Simulation summary

According to r²SCAN, Pt$_2$AlSn$_4$ [No. 166] has a reflectance trough wavelength of 650 nm and a reflectance R(λ$_{dip}$) of 61 %.